We ran PBEsol on the (110) surface plane of CoNi3B2 (Fmm2) (7.2 Å thick layer) and found that its net magnetization is 0.15 Bohr magnetons per atom.
When the (010) surface plane of CrAs (Pnma) (7.2 Å thick layer) is calculated with r²SCAN, the net magnetization is 1.50 Bohr magnetons per atom.